Relaxed structures from a DFT study of S on O's site near the interface of amorphous HfO2 on monolayer MoS2

They can include metastable forms and reference structures, such as a clean host or a free molecule. Learned potentials proposed many of the starting structures, and made any amorphous part.

A periodic cell (H16Hf92Mo32O191S65, charge +2), relaxed in HSE06+D3(BJ):
396
Lattice="12.6898 10.9897 0 -12.6898 10.9897 0 0 0 19.6023" pbc="T T T"
S -3.344 4.141 1.534
S -0.165 4.145 1.541
S -4.957 6.902 1.515
S -1.757 6.89 1.507
S 1.419 6.899 1.545
S 7.729 6.897 1.54
S -9.689 9.666 1.537
S -3.349 9.678 1.534
S -0.156 9.66 1.517
S 9.331 9.662 1.531
S -4.96 12.403 1.54
S 7.727 12.396 1.531
S 10.93 12.406 1.546
S 6.145 15.135 1.544
S -1.764 17.867 1.513
S 1.413 17.882 1.533
S -0.16 20.647 1.503
S 1.411 1.41 1.55
S 2.992 4.155 1.582
S 4.557 6.93 1.601
S -6.54 9.67 1.555
S 3.004 9.664 1.561
S 6.146 9.664 1.583
S -8.129 12.409 1.563
S -1.761 12.407 1.564
S 1.409 12.395 1.561
S 4.559 12.401 1.571
S -6.541 15.142 1.566
S -3.346 15.129 1.557
S -0.171 15.129 1.55
S 2.985 15.134 1.578
S 4.558 17.907 1.56
Mo -3.36 5.99 3.044
Mo -1.751 8.729 3.035
Mo -1.748 19.714 3.027
Mo -0.18 0.481 3.071
Mo -1.76 3.245 3.082
Mo 1.402 3.233 3.103
Mo -6.53 5.989 3.068
Mo -0.177 5.984 3.066
Mo 2.986 5.987 3.111
Mo 6.16 5.99 3.099
Mo -8.116 8.743 3.086
Mo -4.949 8.732 3.054
Mo 1.409 8.732 3.075
Mo 4.573 8.749 3.122
Mo 7.74 8.729 3.073
Mo -9.708 11.484 3.097
Mo -6.537 11.489 3.093
Mo -3.369 11.491 3.075
Mo -0.18 11.47 3.086
Mo 2.981 11.484 3.112
Mo 6.158 11.491 3.102
Mo 9.326 11.491 3.062
Mo -8.116 14.229 3.112
Mo -4.946 14.23 3.082
Mo -1.761 14.236 3.101
Mo 1.4 14.222 3.11
Mo 4.575 14.23 3.106
Mo 7.746 14.231 3.064
Mo -3.36 16.977 3.065
Mo -0.176 16.972 3.069
Mo 2.989 16.977 3.093
Mo 1.41 19.72 3.056
S 9.356 9.625 4.547
S 1.379 1.388 4.621
S -3.358 4.173 4.595
S -0.186 4.17 4.62
S -4.937 6.907 4.59
S -1.782 6.903 4.572
S 1.393 6.904 4.624
S 4.58 6.905 4.647
S 7.758 6.909 4.615
S -9.712 9.641 4.62
S -6.519 9.646 4.622
S -3.348 9.621 4.557
S -0.181 9.624 4.59
S 2.971 9.647 4.644
S 6.179 9.656 4.646
S -8.122 12.392 4.642
S -4.952 12.403 4.622
S -1.789 12.387 4.623
S 1.378 12.382 4.631
S 4.574 12.402 4.648
S 7.754 12.411 4.615
S 10.906 12.388 4.609
S -6.518 15.148 4.632
S -3.36 15.158 4.62
S -0.18 15.164 4.631
S 2.995 15.153 4.647
S 6.178 15.156 4.614
S -1.772 17.899 4.579
S 1.402 17.899 4.613
S 4.588 17.896 4.615
S -0.174 20.614 4.575
S 2.99 4.154 4.652
H 9.248 10.078 6.613
H -3.696 10.15 6.669
H -1.292 7.444 6.885
H -3.172 3.472 6.999
H -1.371 18.41 6.981
H -3.71 14.391 7.107
O -0.542 2.536 7.312
O -0.781 10.696 7.311
O 9.287 10.742 7.307
O 11.978 10.681 7.293
O -3.544 10.818 7.341
O -10.173 12.962 7.251
O 2.35 13.04 7.262
O -0.463 7.559 7.36
O -0.69 13.622 7.403
H -6.411 16.4 7.383
O -0.53 18.526 7.432
O 6.67 6.287 7.51
Hf -1.979 12.203 7.533
H 6.27 16.351 7.466
O 3.621 17.609 7.509
O 1.621 4.749 7.636
O -5.894 6.168 7.592
O 3.607 6.643 7.619
Hf 10.767 12.202 7.611
O 1.5 15.792 7.662
O -3.348 2.925 7.778
O -8.383 9.776 7.829
O 4.234 9.809 7.793
O -7.38 14.869 7.786
O 5.279 14.922 7.828
O -3.758 13.83 7.895
O -10.781 9.731 8.025
O 1.855 9.761 8.006
O -1.622 5.11 8.136
Hf 3.518 15.754 8.226
Hf 1.081 2.836 8.327
Hf 3.605 4.766 8.273
Hf 2.952 11.512 8.34
O -7.55 12.079 8.286
O 7.482 9.004 8.411
O -5.143 9.064 8.414
Hf -0.068 9.307 8.449
Hf -9.619 11.451 8.356
O 4.931 12.128 8.368
Hf 0.966 13.893 8.411
O -1.661 16.077 8.406
Hf -0.055 20.3 8.435
Hf 0.135 5.839 8.535
Hf -9.383 8.164 8.607
Hf 3.247 8.223 8.653
Hf 5.919 10.291 8.727
O 7.384 11.729 8.748
Hf 6.395 13.524 8.729
Hf -6.127 13.597 8.665
Hf 0.105 16.879 8.696
Hf -6.732 10.262 8.845
O 1.325 7.497 9.126
O 1.345 18.513 9.127
Hf 7.135 7.09 9.195
Hf -5.464 7.162 9.169
O 1.095 1.11 9.348
O -3.6 6.428 9.341
Hf 8.991 10.118 9.329
O -5.213 11.688 9.254
O -3.65 17.449 9.347
Hf -2.992 4.455 9.396
O -2.006 8.871 9.405
Hf -3.602 10.104 9.394
O -2.259 11.747 9.441
O 1.016 12.131 9.376
O -2.1 19.853 9.422
O -7.386 8.013 9.533
O 10.427 11.681 9.488
O 2.931 3.279 9.603
O 5.246 8.035 9.561
O 2.92 14.225 9.567
O -5.23 15.356 9.566
Hf -3.104 15.408 9.567
O 7.718 14.924 9.697
O 0.39 4.172 9.861
O 0.547 15.337 9.996
O 3.524 16.641 10.064
O 3.697 5.593 10.161
O -0.532 6.531 10.395
O 0.462 9.68 10.424
O -9.502 11.1 10.379
O 3.145 11.147 10.358
O 0.344 20.723 10.406
O -6.761 13.529 10.535
O -1.893 3.13 10.636
O 5.872 13.501 10.649
O -1.628 14.233 10.619
O 5.817 10.491 10.701
O -0.493 17.76 10.653
O -9.53 8.26 10.771
O 3.111 8.336 10.836
O -4.281 8.543 10.801
O 8.28 8.501 10.811
O -6.904 10.546 10.796
Hf -2.599 18.363 10.833
O -6.075 6.131 10.892
Hf -2.514 7.356 10.899
O 8.46 11.139 11.03
O 6.518 6.216 11.079
O -4.172 13.632 11.058
Hf 0.838 7.874 11.193
Hf -11.478 11.52 11.227
Hf 1.141 19.088 11.165
O -2.456 5.364 11.285
Hf 4.644 6.938 11.31
O -3.832 10.929 11.311
Hf 1.155 11.491 11.255
Hf -2.398 12.58 11.331
O -2.538 16.388 11.292
Hf 4.716 17.771 11.275
Hf -5.59 12.056 11.429
Hf 2.883 14.987 11.418
Hf 2.932 4.042 11.456
Hf 10.119 12.44 11.451
Hf -0.583 4.643 11.577
Hf -5.845 15.14 11.562
Hf 6.893 15.16 11.614
Hf 6.75 12.029 11.731
Hf -0.586 15.747 11.724
Hf 4.025 10.122 11.802
O 1.441 5.46 11.918
Hf -8.601 10.044 11.868
O 8.288 13.458 11.932
O 4.833 15.554 12.042
O 1.875 2.303 12.117
O -1.086 8.217 12.103
O 1.809 13.267 12.129
O 1.462 16.256 12.137
O -0.556 0.882 12.189
O -0.669 11.748 12.211
O 4.857 4.286 12.278
O -1.577 19.6 12.305
O -7.341 8.461 12.442
O -10.693 9.952 12.397
O 5.443 8.571 12.541
O 2.181 10.322 12.587
Hf 7.657 8.981 12.71
Hf -4.488 9.267 12.744
S 10.117 9.867 12.747
O 4.942 11.545 12.896
O -4.411 4.735 13.034
O -3.449 7.398 12.963
O 3.623 17.709 13.021
O 3.68 6.645 13.085
O 1.458 7.943 13.05
O -5.905 13.386 13.053
O -4.535 15.618 13.094
O -3.678 18.393 13.121
O 1.097 18.685 13.09
O -5.611 10.854 13.161
O -8.29 11.446 13.151
O -0.379 3.626 13.337
O -2.931 12.663 13.303
O 7.329 10.851 13.395
O 6.375 13.84 13.419
O -0.426 14.517 13.371
O -2.792 9.822 13.515
O 10.035 12.609 13.465
O -0.95 17.022 13.458
O 2.745 4.098 13.674
O -0.508 6.181 13.71
O 2.993 14.88 13.715
O -6.667 5.888 14.039
Hf 1.718 6.114 13.975
Hf -1.685 7.961 14.038
Hf 1.976 16.987 14.017
Hf 1.282 2.688 14.099
Hf -1.558 11.342 14.142
O 5.948 5.904 14.173
Hf 11.591 11.424 14.218
Hf 1.341 13.581 14.161
Hf 8.557 13.95 14.155
Hf -7.709 7.628 14.315
Hf -4.223 13.946 14.312
Hf -1.748 18.733 14.266
Hf 1.529 20.283 14.346
Hf -4.639 6.271 14.397
Hf 4.897 7.658 14.449
O -5.52 8.289 14.418
Hf 1.574 9.475 14.429
Hf -6.846 11.818 14.44
Hf 4.913 15.129 14.391
Hf 4.612 4.42 14.454
O -0.466 9.601 14.511
O -11.464 11.42 14.512
Hf -4.74 17.188 14.5
O 7.011 8.227 14.568
O -0.527 20.406 14.606
O 1.682 11.545 14.723
Hf 5.928 11.77 14.678
O -9.155 9.086 14.751
O 3.533 9.113 14.888
O -2.69 6.211 15.14
O -7.94 13.452 15.109
Hf -1.172 15.689 15.072
Hf -1.156 4.79 15.212
O 0.942 15.553 15.239
O 0.924 4.57 15.324
O 4.632 13.196 15.256
O 3.64 16.829 15.349
O -2.827 17.012 15.25
O -0.26 1.977 15.406
O 3.464 5.912 15.415
O 1.314 7.543 15.399
O -0.273 12.77 15.362
O 1.52 18.429 15.383
O -2.566 3.306 15.462
O -4.904 4.491 15.451
O 7.554 12.728 15.522
O -2.554 14.226 15.456
O -5.217 12.701 15.556
O -5.007 15.414 15.564
O -7.011 10.271 15.691
O 10.277 11.408 15.705
O 5.619 10.218 15.812
O -2.52 11.516 15.826
O 9.784 8.595 15.854
O -2.756 8.708 15.891
O 2.227 2.518 16.023
O -0.787 17.752 16.068
O 2.203 13.576 16.163
O -7.482 7.756 16.339
O -0.719 6.473 16.517
O -4.876 6.888 16.487
O 5.13 7.712 16.469
O 5.318 15.307 16.515
O 7.758 6.834 16.574
Hf -5.641 8.852 16.583
O -11.073 9.644 16.555
O -7.484 15.459 16.586
Hf 7.012 8.797 16.719
O 1.596 9.68 16.66
Hf -11.443 11.695 16.682
Hf -8.809 9.48 16.786
Hf 1.222 11.726 16.764
Hf 3.815 9.5 16.937
Hf -1.503 2.082 17.04
Hf -1.517 13.097 17.04
Hf -2.53 7.114 17.128
O 8.049 10.467 17.081
Hf -8.492 13.41 17.076
O -0.898 15.172 17.086
Hf -2.591 18.02 17.148
O -0.888 4.043 17.197
O -4.639 10.476 17.187
O -9.398 11.477 17.218
Hf 4.175 13.415 17.188
Hf 0.787 18.731 17.173
Hf 1.192 3.942 17.276
Hf -5.464 4.985 17.282
Hf 0.79 7.706 17.276
Hf 10.231 10.149 17.259
O 12.079 11.077 17.331
Hf 1.174 14.996 17.272
Hf 3.803 17.007 17.343
Hf 3.754 5.987 17.437
Hf -2.452 10.182 17.373
O -0.653 11.142 17.438
O 3.256 11.504 17.424
Hf -5.56 15.963 17.402
Hf -4.998 12.476 17.525
Hf 7.732 12.484 17.509
O 1.621 5.878 17.821
O 1.52 16.946 17.758
O 3.036 18.885 17.758
O 2.97 7.902 17.859
O -1.089 8.476 17.931
O -6.951 12.534 17.916
O 5.792 12.517 17.917
O -1.146 19.362 17.902
O 0.543 2.157 17.998
O 3.185 3.942 17.995
O 0.445 13.267 18.021
O 3.205 15.07 17.993
O -7.087 9.361 18.127
O 9.731 12.129 18.132
O 7.895 14.354 18.099
O -3.534 5.619 18.195
O 8.888 8.468 18.234
O 5.585 9.37 18.237
O -2.984 12.252 18.182
O -4.91 14.346 18.198
O -3.729 8.486 18.275
O -3.574 16.58 18.28
O 5.635 16.954 18.424
H -3.141 4.862 18.636
O 5.574 5.943 18.565
H -6.896 10.191 18.575
H 5.78 10.219 18.651
H -3.216 15.824 18.751
H -6.893 6.682 19.043
H -3.865 8.337 19.211
H 8.808 8.379 19.186
H 5.714 6.596 19.256

A periodic cell (H16Hf92Mo32O191S65, charge +1, net moment 1 μB), relaxed in HSE06+D3(BJ):
396
Lattice="12.6898 10.9897 0 -12.6898 10.9897 0 0 0 19.6023" pbc="T T T"
S -5.135 6.883 1.531
S -1.948 6.87 1.518
S 1.225 6.877 1.531
S -9.887 9.636 1.546
S -0.351 9.648 1.52
S 2.815 9.647 1.55
S -3.54 9.658 1.546
S -5.133 12.384 1.543
S -6.721 15.121 1.549
S -0.372 20.627 1.544
S 1.208 1.376 1.567
S -3.533 4.119 1.563
S -0.364 4.117 1.554
S 2.792 4.12 1.568
S 4.375 6.896 1.57
S 7.556 6.893 1.56
S -6.729 9.642 1.564
S 5.966 9.64 1.589
S 9.109 9.662 1.647
S -8.315 12.376 1.553
S -1.942 12.395 1.582
S 1.22 12.38 1.57
S 4.38 12.379 1.575
S 7.551 12.376 1.573
S 10.73 12.377 1.601
S -3.527 15.124 1.572
S -0.358 15.118 1.57
S 2.795 15.117 1.586
S 5.964 15.114 1.558
S -1.955 17.86 1.564
S 1.23 17.855 1.56
S 4.367 17.876 1.565
Mo -1.938 8.71 3.042
Mo -0.366 0.455 3.111
Mo -1.948 3.233 3.114
Mo 1.213 3.209 3.109
Mo -6.715 5.97 3.078
Mo -3.545 5.972 3.064
Mo -0.362 5.965 3.068
Mo 2.799 5.961 3.087
Mo 5.971 5.964 3.088
Mo -8.305 8.718 3.093
Mo -5.137 8.713 3.066
Mo 1.222 8.71 3.063
Mo 4.379 8.72 3.107
Mo 7.528 8.704 3.123
Mo -9.894 11.46 3.1
Mo -6.72 11.467 3.089
Mo -3.55 11.474 3.087
Mo -0.362 11.452 3.098
Mo 2.795 11.463 3.111
Mo 5.964 11.466 3.119
Mo 9.125 11.484 3.136
Mo -8.302 14.204 3.092
Mo -5.132 14.211 3.084
Mo -1.946 14.222 3.119
Mo 1.215 14.202 3.124
Mo 4.388 14.208 3.111
Mo 7.555 14.215 3.094
Mo -3.551 16.96 3.097
Mo -0.359 16.954 3.097
Mo 2.805 16.953 3.111
Mo -1.944 19.697 3.088
Mo 1.219 19.696 3.076
S 1.211 1.371 4.638
S 2.813 4.134 4.635
S -3.548 4.162 4.628
S -0.36 4.163 4.633
S -5.125 6.892 4.603
S -1.96 6.888 4.584
S 1.22 6.883 4.611
S 4.385 6.875 4.626
S 7.547 6.87 4.638
S -9.893 9.621 4.628
S -6.709 9.63 4.627
S -3.533 9.602 4.566
S -0.36 9.597 4.588
S 2.783 9.618 4.632
S 9.142 9.599 4.613
S -8.302 12.375 4.633
S -5.14 12.383 4.627
S -1.967 12.369 4.636
S 1.201 12.358 4.645
S 10.73 12.383 4.647
S -6.715 15.125 4.62
S -3.554 15.132 4.637
S 5.979 15.144 4.627
S -1.96 17.868 4.623
S 1.225 17.877 4.637
S 4.405 17.878 4.627
S -0.352 20.589 4.614
S 5.953 9.63 4.665
S 4.378 12.38 4.654
S 7.534 12.403 4.66
S -0.362 15.142 4.651
S 2.814 15.126 4.657
H 8.91 10.221 6.626
H -3.63 10.105 6.675
H -1.392 7.413 6.92
H -1.439 18.48 7.006
H -3.645 3.429 7.125
H -3.649 14.391 7.126
O -10.204 13.001 7.208
O 2.469 13.062 7.217
O -0.588 2.583 7.29
O -0.533 7.511 7.339
O -0.788 10.689 7.258
O 11.918 10.658 7.28
O 9.164 10.859 7.297
O -3.519 10.776 7.352
O -0.629 13.576 7.363
H -6.366 16.381 7.415
H 6.297 16.428 7.431
O -0.572 18.557 7.415
O -5.962 6.299 7.543
O 6.747 6.26 7.494
Hf -1.976 12.208 7.545
Hf 10.758 12.204 7.492
O 1.601 4.749 7.596
O 3.636 6.62 7.628
O 1.563 15.791 7.637
O 3.635 17.621 7.61
O -8.38 9.796 7.803
O 4.291 9.818 7.782
O -7.35 14.861 7.787
O 5.311 14.885 7.782
O 1.892 9.794 7.935
O -3.711 13.779 7.873
O 8.99 13.836 7.895
O -10.795 9.775 8.016
Hf 3.6 4.717 8.239
O -7.511 12.068 8.245
Hf 1.053 2.843 8.326
O -1.653 5.004 8.331
O 7.503 9.061 8.283
Hf -9.581 11.5 8.305
Hf 3.073 11.525 8.285
O 5.133 12.099 8.264
Hf 1.037 13.882 8.348
Hf 3.588 15.742 8.262
O -1.697 16.03 8.335
Hf -0.048 9.298 8.371
O -5.112 8.984 8.47
Hf -0.061 20.304 8.47
Hf 0.118 5.82 8.552
Hf -9.425 8.229 8.613
Hf 3.242 8.245 8.589
Hf -6.079 13.571 8.65
Hf 6.57 13.597 8.649
Hf 0.07 16.846 8.601
Hf -6.696 10.221 8.821
Hf 5.953 10.238 8.822
O 1.293 7.534 9.043
O 1.313 18.499 9.064
Hf -5.464 7.057 9.239
Hf 7.205 7.133 9.151
O -5.175 11.66 9.237
O 7.457 11.694 9.197
O 1.044 1.098 9.302
Hf 9.081 10.114 9.315
O 1.117 12.13 9.308
O -3.571 6.417 9.41
O -1.967 8.84 9.389
Hf -3.571 10.064 9.399
O -2.213 11.716 9.444
O 10.491 11.729 9.379
O 5.288 8.114 9.524
O -5.158 15.289 9.541
O 7.487 15.369 9.547
O -3.625 17.424 9.458
O -2.019 19.879 9.482
O 2.984 3.183 9.556
Hf -3.061 4.388 9.581
O -7.379 8.09 9.559
O 2.948 14.238 9.578
Hf -3.063 15.426 9.618
O 0.585 4.247 9.874
O 0.531 15.293 9.908
O 3.665 5.524 10.125
O 3.766 16.54 10.151
O 0.45 9.736 10.326
O 3.252 11.143 10.295
O -9.5 11.16 10.31
O -0.461 6.536 10.441
O -6.72 13.51 10.521
O 5.97 13.523 10.526
O -0.514 17.629 10.513
O 0.429 20.652 10.463
O -1.562 3.185 10.563
O 8.264 8.611 10.595
O -1.587 14.213 10.613
O 3.084 8.293 10.731
O 3.076 19.265 10.744
O -4.214 8.532 10.832
O 5.946 10.434 10.841
O -6.858 10.558 10.76
O 6.457 6.185 10.915
Hf -2.454 7.336 10.909
O 8.583 13.655 11.004
Hf -2.637 18.395 11.037
O -6.157 6.222 11.074
Hf 0.874 7.972 11.138
O -4.13 13.603 11.067
Hf 0.987 18.883 11.149
Hf 4.61 6.915 11.205
O 8.895 10.975 11.202
Hf -11.476 11.509 11.187
Hf 1.189 11.521 11.19
Hf -8.023 6.98 11.28
O -3.794 10.923 11.311
Hf 10.325 12.528 11.274
Hf -2.367 12.569 11.325
Hf 2.969 3.962 11.424
O -2.405 5.335 11.355
Hf -5.565 12.055 11.438
Hf 7.177 12.066 11.406
Hf 2.991 14.998 11.441
O -2.425 16.369 11.389
Hf -5.819 15.148 11.53
Hf 6.887 15.146 11.541
Hf -0.471 4.652 11.614
Hf -0.49 15.719 11.656
Hf -8.584 10.213 11.844
Hf 4.055 10.157 11.813
O 1.581 16.459 11.922
O 1.525 5.354 11.963
O 1.847 2.283 12.11
O -1.034 8.263 12.1
O 1.845 13.292 12.081
O -0.609 0.784 12.164
O 4.902 4.248 12.244
O -0.607 11.756 12.191
O 4.927 15.223 12.285
O 2.104 10.221 12.444
O -1.322 19.135 12.44
O 5.365 8.52 12.462
O -7.44 8.603 12.489
Hf 7.491 9.021 12.452
O -10.526 10.295 12.506
O -4.114 18.254 12.59
Hf -4.382 9.3 12.743
O -4.45 4.663 13.028
O 3.726 6.566 13.013
O -3.376 7.395 12.967
O 1.506 7.877 12.994
O -8.07 11.625 13.036
O 4.565 11.583 12.995
O 6.911 13.416 13.035
O -4.506 15.626 13.026
O 1.548 18.921 13.021
O -5.827 13.414 13.068
O 3.813 17.528 13.115
O -5.507 10.87 13.19
O 7.172 10.874 13.158
O -2.842 12.693 13.314
O 9.865 12.711 13.262
O -0.364 14.54 13.342
O -0.313 3.565 13.375
O -2.692 9.831 13.513
O -0.454 6.147 13.626
S 9.754 9.531 13.614
O -0.286 17.042 13.613
O 2.853 4.03 13.688
O 2.806 15.04 13.664
Hf 1.814 6.071 13.939
Hf -1.601 7.951 14.027
Hf 1.839 17.067 13.951
O 6.052 5.91 14.121
Hf -1.477 11.355 14.131
Hf 11.331 11.516 14.128
Hf 1.339 13.594 14.108
Hf 1.418 2.63 14.156
O -6.607 5.95 14.169
Hf 4.928 7.602 14.348
Hf -7.595 7.737 14.335
Hf 1.619 9.446 14.338
Hf -4.12 14.04 14.275
Hf 8.591 13.998 14.274
Hf 4.723 4.421 14.419
Hf -4.574 6.279 14.373
O -5.447 8.313 14.375
O 6.995 8.307 14.434
Hf -10.979 9.537 14.367
Hf 5.927 11.905 14.38
Hf 4.673 15.485 14.41
Hf -4.57 17.343 14.362
O -0.413 9.58 14.538
Hf -6.721 11.893 14.452
Hf -1.115 18.802 14.477
O -0.297 20.783 14.474
O 1.693 11.521 14.616
O -10.861 11.585 14.711
O -2.577 17.227 14.739
O 3.583 9.111 14.766
O -9.076 9.051 14.877
Hf -1.055 4.809 15.149
O -2.631 6.191 15.104
O 4.828 13.514 15.102
O -7.856 13.482 15.159
Hf -1.105 15.753 15.151
O 1.01 4.577 15.319
O 1.407 7.532 15.344
O -0.215 12.764 15.343
O 0.981 15.532 15.3
O 1.135 18.63 15.275
O -0.159 1.777 15.374
O -2.417 3.287 15.434
O 3.563 5.923 15.369
O -4.793 4.524 15.499
O 7.562 12.762 15.53
O -2.474 14.271 15.482
O -4.773 15.604 15.511
O 3.492 16.891 15.45
O -5.135 12.832 15.555
O -6.932 10.325 15.69
O 5.656 10.394 15.664
O 10.205 11.589 15.743
O -2.462 11.537 15.807
O -2.77 8.728 15.876
O 2.324 2.614 16.142
O 2.298 13.552 16.062
O -7.315 7.825 16.347
O -0.679 17.496 16.313
O -2.058 19.627 16.29
O -0.666 6.562 16.391
O 5.153 7.782 16.373
O -4.757 6.918 16.457
O 7.851 7.088 16.509
Hf 6.927 8.926 16.494
O 5.363 15.538 16.545
Hf -5.496 8.901 16.572
O 1.65 9.68 16.583
O -7.33 15.548 16.562
O -10.906 9.684 16.678
Hf 1.273 11.708 16.672
Hf 3.844 9.53 16.807
Hf -11.316 11.721 16.751
Hf -8.649 9.549 16.852
Hf -1.396 2.152 17.026
Hf -1.429 13.096 17.038
O -0.792 4.112 17.15
Hf -2.484 7.128 17.091
Hf 4.258 13.372 17.057
Hf -8.377 13.492 17.125
O -0.787 15.083 17.15
Hf 0.85 7.74 17.21
O 8.116 10.396 17.209
O -4.568 10.581 17.171
Hf 1.294 14.935 17.247
Hf 1.291 4.006 17.296
Hf -5.405 5.061 17.312
Hf -2.411 10.209 17.343
Hf 10.251 10.356 17.329
O 3.322 11.513 17.29
O -9.262 11.554 17.322
Hf -5.401 16.165 17.299
Hf 1.172 18.674 17.293
Hf 3.859 6.055 17.401
O -0.593 11.125 17.402
O 12.115 11.107 17.426
Hf 3.951 16.896 17.427
Hf 7.744 12.517 17.487
Hf -4.888 12.613 17.524
Hf -1.98 18.154 17.682
O 1.679 5.947 17.795
O 3.037 7.951 17.798
O 1.837 16.839 17.766
O 3.229 18.872 17.778
O -1.064 8.472 17.907
O 5.816 12.499 17.913
O 0.588 2.228 18.007
O 3.316 4.064 18.019
O -6.82 12.639 17.97
O 0.596 13.194 17.988
O 3.349 14.91 18.007
O -6.915 9.413 18.148
O 5.577 9.486 18.106
O 9.762 12.33 18.135
O 7.819 14.378 18.111
O -4.777 14.517 18.108
O -3.459 5.635 18.205
O -3.724 8.519 18.226
O -2.9 12.298 18.194
O -3.392 16.725 18.234
H 5.753 10.377 18.439
O -6.914 6.056 18.525
O 5.693 6.112 18.503
O 9.751 8.756 18.623
H -6.698 10.241 18.587
O -0.335 18.764 18.555
H -3.067 4.9 18.68
H -3.177 15.902 18.686
H -6.751 6.836 19.06
H 5.842 6.837 19.113
H -3.878 8.433 19.169
H 9.241 8.83 19.433
